First-principles data

When a Si$_{\mathrm{i}}$ center in BN (F$\bar{4}$3m, #216) (electrically neutral) is calculated with DFT (r2SCAN), the Si self-force constant along the softest principal axis is 31.1 eV/Å², the intermediate principal on-site spring constant k$_{mid}$ of silicon is 43.1 eV/Å² and the on-site spring constant k$_{max}$ of silicon in the direction of greatest stiffness is 44.5 eV/Å².

We ran r²SCAN+rVV10 on r²SCAN geometries on an extra Zn atom in amorphous SiOₓ with x = 1.5 (Fermi level at mid-gap) (remark: not checked against measurements; the glass is a bond-switching model; no lower charge was tried) and found that its charge state with the lowest formation energy is 0.00 e.

When gaseous ZnMe2(NH3) (name: amminedimethylzinc) is calculated with ωB97X-D3(BJ), the Hirshfeld charge q(Zn) is 0.41 e, the Hirshfeld fragment charge per coordinated methyl group is -0.29 e and the net charge on the ammine ligand from Hirshfeld population analysis is 0.18 e.

We ran hybrid DFT (HSE06) on B on C's site next to Mg on C's site in C (Fd-3m) (in its lowest form at each charge) and found that its donor level (+/0) above E$_v$ is 1.32 eV, its pressure derivative of the (+1/0) level position above the valence-band maximum is 1 meV/GPa and its shift per unit pressure of the (+1/0) trap depth measured from the conduction band edge, E$_C$ − E$_T$ is 4 meV/GPa.

When interstitial Al in ZrAl (Cmcm) is calculated with RPBE (remark: the same calculation in r2SCAN missed its lab check on diffusion in compounds), the energy barrier for migration in the a direction, E$_m$ is 0.43 eV, the sum of defect formation energy and migration barrier along a, stoichiometric crystal at 300 °C is 2.94 eV, the migration barrier along b is 1.51 eV, the total diffusion barrier along the b axis including defect formation, at stoichiometry and 300 °C is 4.03 eV, the activation energy for migration along [001] is 1.24 eV and the E$_a$ of diffusion along [001], formation energy included, stoichiometric material at 300 °C is 3.76 eV.

When gaseous GeH2 (name: germylene) is calculated with ωB97M-V//ωB97X-D3(BJ), the change in cation energy upon optimization from the neutral structure to loosely bound fragments is -0.69 eV and the anion relaxation energy (E$_{relaxed}$ − E$_{neutral}$ geometry) is -0.01 eV.

We ran r²SCAN+rVV10 on Y on Sn's site in alpha-SnO (P4/nmm) and found that its Bader charge of the Y atom in charge state +1 is 2.12 e.

We ran DFT (r2SCAN) on an H atom (neighbours Ga at 2.02 Å (which has 4 O); nearest O at 1.88 and 2.27 Å) with the most spin in its sphere at interstitial H (charge 0; as H on metal; nearest metals Ga at 2.0 Å, Ga at 2.4 Å, Ga at 2.9 Å, Ga at 3.0 Å and Ga at 3.0 Å) in a-Ga-Zn-O (cation ratio Ga:Zn = 5:1) (remark: a learned potential made the glass; this form is never the stable one in HSE06) and found that its ¹H Fermi contact hyperfine coupling is 1144 MHz, its ¹H hyperfine interaction along the principal axis of weakest coupling is 1136 MHz, its middle eigenvalue of the ¹H hyperfine matrix (ordered by magnitude) is 1144 MHz and its largest-magnitude principal value of the ¹H hyperfine tensor is 1152 MHz.

When AuLaGe (P6$_3$mc, #186) (r2SCAN-relaxed structure) is calculated with LAK, the average Fermi velocity is 4.18 ×10⁵ m/s.

We ran HSEsol on Li on Zn's site in InGaZnO4 (P2/m) (with its cations ordered, in its lowest form at each charge) (remark: not checked against measurements) and found that its trace of the relaxation volume tensor for q = +1, E$_F$ at the VBM is 2.1 Å^3 and its V$_{rel}$ (q = +1, E$_F$ = CBM) is 5.8 Å^3.

We ran CCSD(T)//PBE0-D3(BJ) on the gas-phase reaction [BMe2(NEt2)]2 → 2 BMe2(NEt2) (remark: not checked against measurements) and found that its dissociation enthalpy ΔH at 298 K is 26.6 kJ mol⁻¹.

We ran DFT (r2SCAN) on an O atom (bonded to 1 In, 1 Ga and 2 Zn; 3.34 Å from the defect) at interstitial H (charge +1; as a hydroxyl; nearest metals Ga at 2.4 Å, Zn at 2.5 Å, Zn at 2.6 Å, Zn at 2.8 Å and Ga at 2.9 Å) in amorphous In-Ga-Zn oxide (In:Ga:Zn = 1:1:2) (remark: not checked against measurements; a learned potential made the glass; without the cell's charged background, about 0.2 eV higher per unit of positive charge; with the core hole its sign may differ) and found that its O 1s binding energy shift in the initial-state approximation, relative to the O mean in the pristine film is 0.76 eV and its initial-state O 1s core-level binding energy shift relative to the same atom in the defect-free structure is -0.04 eV.

When Chevrel-type Mo$_6$CdS$_8$ (r2SCAN-relaxed structure) is calculated with r²SCAN + Boltzmann transport with a constant mean free path (remark: this method missed its lab check; the bands' parts of the mean Hall coefficient nearly cancel, so unequal scattering could change even its sign), the apparent carrier density 1/(e·abs(⟨R$_H$⟩)) at 295 K is 10.3 ×10²² cm⁻³ and the Hall mobility at 295 K divided by the mean free path in nm is 0.194 cm² V⁻¹ s⁻¹.

We ran ωB97M-V without VV10//ωB97X-D3(BJ) on gaseous CHF2I (name: difluoroiodomethane) (remark: not checked against measurements) and found that its mean static electronic polarizability volume α′ is 7.55 Å^3.

When a polar o-phase (Pca21) ZrO$_2$ (001) film with 2 layers of metal ions and vacuum on both sides (polar axis along c, F⁻ added to the positive face and F substituted for O on the negative face, 1 of each per 27 Å² cell, face polarity as cut) is calculated with one-shot HSE06 on r²SCAN+rVV10 orbitals and geometries (remark: not checked against measurements; the film left that phase as it relaxed, and what it became depends on the search; rough, as the bare film leaves this phase), the reaction energy per pair of surface charges added to the bare film, consuming HF and releasing H$_2$O (negative = favorable) is -1.546 eV.

We ran PBEsol ΔSCF on r²SCAN+rVV10 geometries on a surface Si atom (bonded to 3 Co, and to N of the adsorbate; 0.1 Å above the adsorbate-free surface's top heavy atom) beside reacted SiH2(NEt2)2 (split into C8H21N2Si (on Co and Si) and H (on Co)) on clean Si-Co-Si trilayer-terminated CoSi$_2$(111) (surface coverage 0.91 nm⁻²) (remark: its lab check passed, but had no case like this; other products may be lower) and found that its E$_B$(Si 2p3/2) (E$_F$ = 0, calibrated to one experimental line) is 99.69 eV and its ΔBE(Si 2p3/2) vs. the substrate peak is 0.11 eV.

We ran DFT (r2SCAN) on cation-codoped polar orthorhombic ZrO$_2$ containing Gd (3.12% of cation sites) and Nb (3.12% of cation sites) (at zero stress, single quasirandom Zr$_{30}$GdNbO$_{64}$ supercell without domain walls, tensor axes: 1 long axis, 3 along P (P = 0 in fluorite)) (remark: not checked against measurements) and found that its C11 is 336 GPa, its C22 is 380 GPa, its C33 is 371 GPa, its C23 is 124 GPa, its C13 is 97 GPa and its C12 is 129 GPa.

When Br atom transfer from adsorbed SiBrN(CH$_3$)$_2$ to the Si-terminated (112) surface of tetragonal WSi$_2$, leaving SiN(CH$_3$)$_2$* is calculated with r²SCAN+rVV10//rev-vdW-DF2 (remark: the same calculation in rev-vdW-DF2 missed its lab check), the reaction barrier measured from the adsorbed reactant is 0.33 eV.

When one Ta atom on free-standing monolayer 1H-WSe2 with O in place of one Se of the upper face is calculated with RPBE on r²SCAN+rVV10 geometries (remark: the same calculation in r2SCAN+rVV10 missed its lab check; the highest hop lies on one face, not in the crossing), the energy at the penetration transition state, referenced to the free atom is -0.68 eV and the E$_{TS}$ for penetration vs. adatom on the pristine sheet is 0.51 eV.

When *SiIN(C(CH$_3$)(NCH$_3$))(CH$_3$) → *Me-amd + *SiI on CoSi(100) (Co/Si-term.) (Me-amd: N,N'-dimethylacetamidinate) is calculated with harmonic transition-state theory on optB88-vdW//rev-vdW-DF2 (remark: the same calculation in rev-vdW-DF2 missed its lab check on barriers; an adsorbate has partly split; close to its periodic image, so may depend on the cell's size), the log10 of the forward rate constant in s⁻¹ at 200 °C is 11.6, the log10 of the forward rate constant in s⁻¹ at 300 °C is 11.7 and the log10 of the forward rate constant in s⁻¹ at 400 °C is 11.8.

When the gas-phase dissociative electron attachment e⁻ + InCl(NMe2) → In(NMe2)⁻ + Cl is calculated with CCSD(T)//ωB97X-D3(BJ) (remark: not checked against measurements), the thermochemical reaction threshold ΔE(0 K) is 2.18 eV.

We ran ωB97X-D3(BJ) on gaseous FeF(CO)⁻ (triplet, anion of: carbonylfluoroiron) and found that its zero-point energy is 0.259 eV, its ω$_{min}$ (harmonic) is 95 cm-1 and its highest harmonic frequency is 1890 cm-1.

When C on Al's site next to F on O's site in α-Al2O3 (R-3c) (charge +2, C1 symmetry, local vibrational mode: the highest of 3) is calculated with RPBE at r²SCAN's lattice (remark: its lab check passed, but had no case like this), the harmonic vibrational frequency is 1386 cm-1.

We ran r²SCAN+rVV10 on In-substituted wurtzite Al$_{0.83}$Sc$_{0.17}$N (12.5% cation-site substitution) (σ = 0, single SQS configuration, Al$_{34}$Sc$_8$In$_6$N$_{48}$) and found that its mean Bader net atomic charge on aluminum is 2.49 e, its mean Bader net atomic charge on indium is 1.54 e, its mean Bader net atomic charge on scandium is 1.89 e and its mean Bader net atomic charge on nitrogen is -2.27 e.